Computed values

Compound; Case; Functional; Remark; Result
pristine aluminum (111) substrate; "N atom (bonded to 2 C and Ti; one of 2 alike) of intact adsorbed Ti(NMe2)4, coverage 0.91 per nm²"; r²SCAN ΔSCF on r²SCAN+rVV10 geometries; "not checked against measurements; partly dissociated, with a bond stretched by over 18%"; initial-state part of the N 1s shift (relative to N bonded to 2 C and Ti in gaseous Ti(NMe2)4, after adding the adsorbate-free surface's work function) 1.55 eV
SiO2 on polar-face GaN; "N atom (bonded to 1 Ge at 1.89 Å and 3 Ga at 1.91 to 1.98 Å; bonded to the added Ge; 1.6 Å into the GaN from the interface at the Ga face (0001) of GaN) at a Ga dangling bond (backed by three N) with Ge in place of the Ga (charge +1; spin moment 1 μB; 0.7 Å into the GaN from the interface at the Ga face (0001) of GaN) in a stack"; PBEsol ΔSCF on HSE06 geometries; "atoms' shifts narrowly missed their lab check; one small model of the interface"; "initial-state part of the defect-induced N 1s BE shift (same atom, with vs. without the defect) 1.13 eV; final-state contribution to the N 1s core-level shift relative to the same atom without the defect -0.19 eV"
bare cubic TaN(100), distorted; "N atom (bonded to 2 C and Zr, and to Ta of the surface; N-C 1.47 to 1.48 Å, N-Zr 2.18 Å, N-surface Ta 2.34 Å) of intact adsorbed Zr(NEtMe)4, coverage 0.65 per nm²"; r²SCAN ΔSCF on r²SCAN+rVV10 geometries; "its lab check passed, but had no case like this; the thin slab distorts; the surface is metastable, as it has a lower form; the slab is probably too thin, so it may be 0.4 eV off"; initial-state contribution to the N 1s core-level shift relative to the substrate peak 0.05 eV